Computed values

| crystal | case | method | remark | gain ΔNs in sphere-integrated s-state occupation, referenced to the same atom in the defect-free system |
|---|---|---|---|---|
| InGaZnO₄ with an amorphous structure | Ga atom (with a share of the trapped electrons; neighbours O at 1.88, 1.88, 1.90, 2.07 and 2.09 Å; nearest metal In at 2.93 Å; 2.24 Å from the defect) at an O vacancy (charge 0; the missing O was bonded to 3 In and 1 Ga; nearest metals In at 1.7 Å, In at 2.2 Å, Ga at 2.2 Å, In at 2.3 Å and Ga at 3.5 Å) | r²SCAN | a learned potential made the glass; it may ionize in a larger cell | 0.05 |